formula & case & functional & remark & ΔBE(Al 2p3/2) vs. the substrate peak [eV] \\
\hline
clean (0001)-oriented α-Al$_2$O$_3$ surface & surface Al atom (bonded to 3 O, and to F of the adsorbate; 0.4 Å above the adsorbate-free surface's top heavy atom) beside intact adsorbed SiF4, coverage 0.73 per nm² & PBEsol ΔSCF on r2SCAN+rVV10 geometries & its lab check passed, but had no case like this; partly dissociated, with a bond stretched by over 18%; a bond of the surface opens & 0.85 \\